## aluminum oxide (space group R-3c), corundum structure, equibiaxial tensile strain in the (0001) plane, out-of-plane stress relaxed
HSE06 on r²SCAN geometries results
remark: not checked against measurements; in r2SCAN an instability sets in before the peak
theoretical biaxial strength estimated at the peak-stress strain from r2SCAN: 55.5 GPa